Computed values

DFT-PBEsol predicts that ordered TiGe₀.₅Si₁.₅(001) surface (P2/c) (4.3 Å slab) has an average nearest-neighbor distance ⟨dNN⟩ of 2.492 Å, an extent of the slab's atomic coordinates along the surface normal of 2.519 Å and a minimum distance between any two atoms of 2.426 Å.
DFT-PBEsol gives the (11-20) surface of InAlN2 (R-3m) (6.2 Å film) an average nearest-neighbor distance ⟨dNN⟩ of 1.971 Å, an extent of the slab's atomic coordinates along the surface normal of 4.980 Å and a minimum distance between any two atoms of 1.890 Å.
DFT-PBEsol gives the (001) surface of OsSbS (P21/c) (5.8 Å film) an average nearest-neighbor distance ⟨dNN⟩ of 2.360 Å, an extent of the slab's atomic coordinates along the surface normal of 3.952 Å and a minimum distance between any two atoms of 2.249 Å.
rev-vdW-DF2 predicts that a sheet of SnBi2Se2Te2 (R3m) (2 layers) has an average nearest-neighbor distance ⟨dNN⟩ of 2.974 Å, a z_max − z_min of the atomic positions of 24.87 Å and an average interlayer spacing of 13.77 Å.